According to G0W0 from r²SCAN, with the vacuum from r²SCAN, a (-111)-oriented surface of GaVO4 [P-1] has an ionisation energy by G0W0 of 8.63 eV and an electron affinity by G0W0 of 5.27 eV.